Calculated properties

We ran harmonic transition-state theory on rev-vdW-DF2 on H abstraction from adsorbed Ru(chd)(CO)3, giving Ru(cyclo[CH2CHCHCHCHCH])(CO)3* and H*, on ruthenium(0001) bearing a CO precoverage of 3.8 nm⁻² (1.59 nm² cell, chd: 1,3-cyclohexadiene) (remark: this method missed its lab check on clean surfaces' barriers; may be too fast, as any rise to the separated fragments isn't counted) and found that its log10 of the rate constant of the forward reaction in s⁻¹ at 200 °C is 4.3, its log10 of the rate constant of the forward reaction in s⁻¹ at 300 °C is 6.1, its log10 of the rate constant of the forward reaction in s⁻¹ at 400 °C is 7.3 and its log10 of the reactive sticking probability at 300 °C, assuming no blocking by the layer is 0.0. We ran harmonic transition-state theory on optB88-vdW//rev-vdW-DF2 on the reaction H2O* → OH* + H* on Ir(111) precovered with 2.5 Me-amd per nm² (1.61 nm² cell, Me-amd: N,N'-dimethylacetamidinate) (remark: the same calculation in rev-vdW-DF2 missed its lab check on clean surfaces' barriers) and found that its log10 of the rate constant of the forward reaction in s⁻¹ at 200 °C is 3.5, its log10 of the rate constant of the forward reaction in s⁻¹ at 300 °C is 4.8, its log10 of the rate constant of the forward reaction in s⁻¹ at 400 °C is 5.7, its log10 of the reverse rate constant in s⁻¹ at 300 °C, per site at unit coverages is 7.8 and its log10 of the reactive sticking probability at 300 °C, assuming no blocking by the layer is -4.3. We ran harmonic transition-state theory on r²SCAN+rVV10//rev-vdW-DF2 on the reaction Rh(acac)(CO)2* → Rh(acac)(CO)* + CO* on Rh(111) precovered with 7.6 CO per nm² (1.57 nm² cell, acac: acetylacetonate) (remark: the same calculation in rev-vdW-DF2 missed its lab check on clean surfaces' barriers; the slab's lower magnetic state isn't used; may be too fast, as any rise to the separated fragments isn't counted) and found that its log10 of the rate constant of the forward reaction in s⁻¹ at 200 °C is 10.4, its log10 of the rate constant of the forward reaction in s⁻¹ at 300 °C is 10.9, its log10 of the rate constant of the forward reaction in s⁻¹ at 400 °C is 11.3 and its log10 of the reactive sticking probability at 300 °C, assuming no blocking by the layer is 0.0. We ran harmonic transition-state theory on optB88-vdW//rev-vdW-DF2 on the elementary step NH3* + F* ⟶ NH2* + HF* on F-precovered Mo(321) at 10.8 F per nm² (A = 1.11 nm²) (remark: the same calculation in rev-vdW-DF2 missed its lab check on clean surfaces' barriers; a lower minimum lies just before the saddle) and found that its 200 °C forward rate constant per site at unit coverages, log10(k/s⁻¹) is 2.8, its 300 °C forward rate constant per site at unit coverages, log10(k/s⁻¹) is 4.5 and its 400 °C forward rate constant per site at unit coverages, log10(k/s⁻¹) is 5.7. When the reaction iPr-amd* → CH3CH(CH3)NC(CH3)NC(CH3)CH3* + H* on Al-terminated Ni2Al3(10-11) (iPr-amd: N,N'-diisopropylacetamidinate) is calculated with harmonic transition-state theory on optB88-vdW//rev-vdW-DF2 (remark: the same calculation in rev-vdW-DF2 missed its lab check on barriers), the log10 of the rate constant of the forward reaction in s⁻¹ at 200 °C is 2.5, the log10 of the rate constant of the forward reaction in s⁻¹ at 300 °C is 4.1, the log10 of the rate constant of the forward reaction in s⁻¹ at 400 °C is 5.2 and the log10 of the reverse rate constant in s⁻¹ at 300 °C, per site at unit coverages is 1.3.